Crystal & Space group & System & Method & m$_e$* [m0] \\
\hline
BeTlSbCl6 & P3 & sheet, 1 layer & HSE12s & 4.60 \\
PdP$_2$S$_6$ & #5 & two-dimensional crystal, 1 ML & HSE06+D3 & 0.99 \\
CaSn2Br6 & C2/m & sheet, 1 layer & DFT-LDA & 0.45 \\
yttrium oxide & #12 & - & MS-PBEl & 0.80 \\